DFT results

CaSnN2 (R-3m, No. 166), neutral Ca on the Sn site, vs. pure elements, 28 atoms/cell; DFT (PBEsol) (remark: doubtful); formation energy: 1.07 eV
monoclinic InTlCl$_{6}$ (C2); HSE06+D3; bulk modulus: 9 GPa